We ran SevenNet-0 (machine-learned potential) on Sc2TiRuAl2 [I4mm, #107] (remark: doubtful: it relaxed to a cell whose proportions differ from the given one's by over 8%) and found that its bulk elastic modulus is 96 GPa.